Ta$_{2}$V$_{3}$Si$_{3}$ (I4cm), (101) face by r²SCAN => surface energy γ 2.81 J/m^2
LaPt$_{2}$Zn$_{4}$ (P4$_{2}$/mnm), (100) face by r²SCAN => surface energy γ 1.17 J/m^2
Cd$_{2}$ZnTe$_{3}$ (Cc), (22$\bar{1}$) face by r²SCAN => surface energy γ 0.37 J/m^2
La$_{2}$Al$_{7}$ (C2/m), (20$\bar{1}$) face by r²SCAN => surface energy γ 0.93 J/m^2
M'-TbTaO₄(010) surface by r²SCAN => surface energy γ 0.85 J/m^2
La$_{3}$Pt$_{4}$Zn$_{7}$ (C2/m), (20$\bar{1}$) face by r²SCAN => surface energy γ 1.06 J/m^2
L10 TiAl, (001) face by r²SCAN => surface energy γ 2.31 J/m^2
LuIn$_{3}$Al$_{8}$Sb$_{12}$ (P1), ($\bar{4}$11) face by r²SCAN => surface energy γ 0.57 J/m^2
Pd$_{13}$B$_{2}$ (P$\bar{1}$), (111) face by RPBE => surface energy γ 1.24 J/m^2
AgPSe (Pnma), (211) face by r²SCAN => surface energy γ 0.32 J/m^2
Hg$_{2}$Ge$_{2}$As$_{3}$P (C2), (40$\bar{1}$) face by r2SCAN+rVV10 => surface energy γ 0.65 J/m^2
NdAlGe (I4$_{1}$md), (110) face by r²SCAN => surface energy γ 1.07 J/m^2
TcFe$_{4}$ (Fmmm), (010) face by r²SCAN => surface energy γ 2.51 J/m^2
CoGa$_{15}$Bi$_{8}$P$_{8}$ (C2), (021) face by r2SCAN+rVV10 => surface energy γ 0.78 J/m^2
HgCdTe$_{2}$ (P$\bar{4}$m2), (001) face by r2SCAN+rVV10 (remark: may be polar) => surface energy γ 1.05 J/m^2
Ba3Pt8Tl (R3m), (01-12) surface by r²SCAN => surface energy γ 1.01 J/m^2